Within rev-vdW-DF2 on r²SCAN+rVV10 geometries, single Sn atom on freestanding pristine monolayer 1T-HfSe<sub>2</sub> (remark: not checked against measurements; may not be converged; assumes that the spin changes freely) is found to have a barrier to pass through the sheet from where it lands of 3.26 eV.
The reaction O-H* + MoCl5 → O-MoCl4* + HCl at a full inhibitor layer of hexanethiol (bound by HexSH + OH* → C6H13S* + H2O; 4.5 per nm²), less one molecule per cell, on amorphous Al2O3 with 7.2 OH per nm² (1.11 nm² cell, gas at 10 Pa) was studied in transition-state theory on HSE06-D3(BJ)//r²SCAN+rVV10 (remark: not checked against measurements; one patch of a glass that a learned potential made; the slab has a lower form; with estimated vibrations), where its log10 of the net rate per site in s⁻¹, ignoring competing reactions (250 °C) equals -9.0, its log10 of the net rate per site in s⁻¹, ignoring competing reactions (400 °C) equals -7.5 and its log10 of the net rate per site in s⁻¹, ignoring competing reactions (550 °C) equals -6.6.
Within r²SCAN+rVV10, Ba-doped m-Hf<sub>0.5</sub>Zr<sub>0.5</sub>O<sub>2</sub> (P21/c), 3.12 cat% Ba, with 1.56% compensating O vacancies (on a (001) polar-phase template at +3% epitaxial strain, in its own energetically favored orientation, one Zr<sub>16</sub>Hf<sub>15</sub>BaO<sub>63</sub> quasirandom configuration) (remark: not checked against measurements) is found to have a shortest edge of the pseudocubic cell of 5.106 Å, a middle edge of the pseudocubic cell of 5.194 Å and a longest edge of the pseudocubic cell of 5.430 Å.
Within r²SCAN+rVV10, the band of the Si-Si stretch of Si bonded to three C and Si (mixed with the motion of the slab's own bonds; one mode per cell) at the reacting site after the step Si-H* + SiMe3(NMe2) → Si-SiMe3* + HNMe2 on Si<sub>0.5</sub>Ge<sub>0.5</sub>(100)-(2×1):H (one H bonded to each dimer atom) (in-plane cell area of 1.2 nm²) (remark: one random arrangement of the alloy; the product may have lower forms) is found to have a mean length of the stretching bonds of 2.362 Å, a Cartesian force constant between the bond's two atoms (along the bond) of 8.3 eV/Å² and a share of the named motion in the band of 60 %.
The band of the antisymmetric C-H stretch of CH3 bonded to Si (6 modes per cell) at the reacting site after the step N-H* + SiMe3(NMe2) → N-SiMe3* + HNMe2 on (10-10) surface of AlN with one NH<sub>2</sub> group bonded to each outermost aluminum and one hydrogen atom to each outermost nitrogen (in-plane cell area of 0.9 nm²) was studied in r²SCAN+rVV10 (remark: the product may have lower forms), where its harmonic wavenumber of the band's lowest mode equals 3071 cm-1, its harmonic wavenumber of the band's highest mode equals 3118 cm-1, its harmonic wavenumber (as seen by a field normal to the surface) equals 3093 cm-1 and its harmonic wavenumber (as seen by a field parallel to the surface) equals 3086 cm-1.
Within rev-vdW-DF2, COH adsorbate on RuAl(100), Al-terminated (remark: this method missed its lab check) is found to have a formation energy (against CH4(g), H2O(g) and H2(g)) of 2.61 eV.
The etch step (*Si)SiH2(OH) + H(g) → *Si• + SiH3(OH)(g) (H• breaking the last Si-Si back bond) on Si(111), with one H on each top Si atom (1.15 nm² cell) was studied in rev-vdW-DF2//r²SCAN+rVV10 (remark: r2SCAN+rVV10 missed its lab check on barriers; a state may be no true minimum; no saddle was found; semilocal DFT tends to lower or remove radicals' barriers), where its overall barrier (largest rise from any state to a later one, desorption included) equals 0.26 eV.
Pca2₁ HfO<sub>2</sub> with 6.25% Sn on the cation sites (no applied stress, Hf<sub>30</sub>Sn<sub>2</sub>O<sub>64</sub> quasirandom supercell (one configuration), homogeneous reversal via polar-spacer layer interchange) was studied in r²SCAN+rVV10 (remark: not checked against measurements), where its switching barrier equals 69.7 meV per formula unit, its energy of the reversed state relative to the start, with the dopants left in place equals 0.0 meV per formula unit and its spontaneous polarization (half the charge switched along c) equals 52.7 μC/cm².
substitutional N on the O site plus added F near the a-SiO<sub>2</sub>/a-InGaZnO<sub>4</sub> heterointerface (interface model 2) (6.4 Å deep in a-InGaZnO<sub>4</sub>, measured from interface 1) was studied in DFT-HSE06 (remark: one site in one model), where its net spin moment (charge state +4) equals 0.00 μB.
anatase TiO2 with 1 Al for Ti and 1 V for Ti in 8 formula units (lowest arrangement found, stress-free, space group P2, the ideal anatase cell's axes a ≤ b) was studied in PBEsol on r²SCAN+rVV10 geometries (remark: not checked against measurements), where its mean Born effective charge of V along a equals 6.08 e, its mean Born effective charge of V along b equals 6.08 e, its mean Born effective charge of V along c equals 6.62 e, its mean Born effective charge of O along a equals -3.07 e, its mean Born effective charge of O along b equals -3.07 e and its mean Born effective charge of O along c equals -2.75 e.
Within CCSD(T)//ωB97X-D3(BJ), gaseous Zn(SiH3)2 (name: bis(silyl)zinc) (remark: not checked against measurements) is found to have a vertical ionization energy of 8.85 eV, an adiabatic ionization energy of 8.31 eV, an adiabatic electron affinity of 0.40 eV and an anion vertical detachment energy of 1.11 eV.
Within r²SCAN+rVV10//rev-vdW-DF2, SiH2F adsorbed on Ru(0001) (remark: the same calculation in rev-vdW-DF2 missed its lab check; some starts fell apart, so it may be short-lived) is found to have a formation energy (against HF(g), SiH4(g) and H2(g)) of -4.04 eV.
Within DFT-PBEsol, a lone molybdenum adatom at a close-packed step on Mo(110) whose edge has silver in every second site (remark: the adatom is metastable, as it's lower once it enters or rearranges the surface; the added element's arrangement is assumed) is found to have an energy at the step's foot relative to the terrace of -0.715 eV.
the decomposition of chemisorbed or physisorbed CH<sub>3</sub>CH<sub>2</sub>CH<sub>2</sub>CH to surface-bound CH<sub>3</sub>CH<sub>2</sub>CH<sub>2</sub>C and H on Al/Rh-terminated RhAl(110) was studied in RPBE//rev-vdW-DF2, where its activation barrier from the adsorbed reactant equals 0.62 eV.
Within RPBE ΔSCF on r²SCAN+rVV10 geometries, a Cl atom (bonded to 3 Ir of the surface; one of 2 alike) of reacted PCl3 (split into ClP (on Ir) and 2 × Cl (on Ir)) on pristine iridium (111) substrate (adsorbed at an areal density of 0.98/nm²) (remark: not checked against measurements; other products may be lower) is found to have a core-level Cl 2p3/2 binding-energy shift (relative to Cl bonded to P in gaseous PCl3, after adding the adsorbate-free surface's work function) of -2.23 eV.
Within RPBE + transition-state theory with r²SCAN vibrations, the platinum silicide Pt<sub>2</sub>Si (space group I4/mmm, no. 139) (off-stoichiometric, +0.2 at.% Si) (remark: the same calculation in r2SCAN missed its lab check on diffusion in compounds; a lower path may exist) is found to have a Arrhenius activation energy at 300 °C of the net-transport (not tracer) diffusivity of Si (along c) of 0.95 eV, a log10 of the net-transport (not tracer) diffusivity of Si in cm²/s at 100 °C (along c) of -18.2, a log10 of the net-transport (not tracer) diffusivity of Si in cm²/s at 300 °C (along c) of -13.6 and a log10 of the net-transport (not tracer) diffusivity of Si in cm²/s at 400 °C (along c) of -12.4.
wurtzite-type AlN with yttrium substituted on 16.7% of the cation sites ((0001) thin film, in-plane biaxial strain -1%, one Al<sub>40</sub>Y<sub>8</sub>N<sub>48</sub> quasirandom supercell, homogeneous ferroelectric switching along the path through the planar h-BN-like configuration) was studied in DFT-PBEsol, where its spontaneous polarization (half the charge switched along c) equals 124.6 μC/cm².
the reaction SiH3OC(CH3)(CHC(CH3)(O))* → acac* + SiH3* on Co(0001) (acac: acetylacetonate) was studied in r²SCAN+rVV10//rev-vdW-DF2 (remark: the same calculation in rev-vdW-DF2 missed its lab check; the path may rise further; it probably has a faster way to split; only an estimate, as no saddle converged; further bonds break past the saddle), where its energy of the transition state relative to the gas-phase reactant equals -0.96 eV.
the gas-phase protolysis Ir(C2H4)2Cp + N2H4 → Ir(NH2NH)(C2H4)2 + CpH was studied in PW6B95-D3(BJ)//ωB97X-D3(BJ) (remark: the same calculation in ωB97M-V missed its lab check on activation energies), where its activation enthalpy at 298 K (from separated reactants, singlet path) equals 143.6 kJ/mol.
RhCl(CO)<sub>2</sub> on B/Rh(111) at an B precoverage of 23.8 atoms/nm² (in-plane cell area 1.01 nm²) was studied in rev-vdW-DF2 (remark: the surface itself rearranges; an adsorbed state may be short-lived; it may split as it lands; the layer has a lower arrangement that the search missed), where its shortest bond from adsorbate Rh to surface B equals 2.13 Å, its shortest bond from adsorbate Rh to surface Rh equals 2.65 Å, its shortest bond from adsorbate C to surface Rh equals 1.98 Å, its shortest bond from adsorbate Cl to surface B equals 1.81 Å, its longest Rh-C bond length within the adsorbate equals 2.16 Å and its C-O bond length within the adsorbate equals 1.17 Å.
One NO molecule in Si<sub>30</sub>C<sub>10</sub>O<sub>55</sub>H<sub>30</sub> model of organosilicate glass (SiCOH) with a methyl-to-silicon ratio of 1:3 (bottleneck of one cell, d(center–nearest atom) = 1.45 Å in the unperturbed host, guest–host d<sub>min</sub> = 2.37 Å for N···H) was studied in r²SCAN+rVV10 (remark: the glass is a bond-switching model; the search can miss sites where the gas takes an electron or reacts), where its length of the hop over the barrier equals 1.4 Å, its largest net move of an atom of the glass in the hop over the barrier equals 0.8 Å, its barrier of that single hop from its shallower side (at coarser settings) equals 0.01 eV and its barrier of that single hop from its deeper side (at coarser settings) equals 0.05 eV.
Within ωB97X-D3(BJ), gas-phase H<sub>2</sub> activation by MoCl<sub>4</sub> through oxidative addition to yield MoH<sub>2</sub>Cl<sub>4</sub> is found to have a H-H distance (broken bond, in the product) of 1.54 Å, a H-H Mayer bond order (broken bond, in the product) of 0.03, a Mo-H distance (new bond in the product) of 1.62 Å, a Mo-H Mayer bond order (new bond in the product) of 0.88 and a Hirshfeld charge on the Mo in the product of 0.63 e.
Within PBE0-D3(BJ) on r²SCAN+rVV10 geometries, the reaction Si-CH3 + NH3 → Si-NH2 + CH4 of one molecule with one Si-CH3 bond in OSG network (SiCOH) of composition Si<sub>27</sub>C<sub>18</sub>O<sub>45</sub>H<sub>54</sub> with 1.5 silicon atoms per CH3 group (single site chosen for a low-energy transition state: bond length 1.83 Å, Si under attack with 3 O and 1 C neighbors, departing C with 3 H and 1 Si neighbors and angles to the bond of 110°, 110° and 112°) (remark: not checked against measurements; the glass is a bond-switching model) is found to have an energy of the molecule beside the bond before it reacts (relative to the free gas and the empty glass) of 0.31 eV.
a (110)-oriented TiO<sub>2</sub>/ZrO<sub>2</sub> superlattice in the rutile structure (alternating layers 1 and 3 cation planes thick, no external stress, space group Pm, ideal rutile setting with a ≤ b) was studied in PBEsol on r²SCAN+rVV10 geometries (remark: this method missed its lab check), where its optical permittivity along a equals 5.23, its optical permittivity along b equals 5.23 and its optical permittivity along c equals 5.77.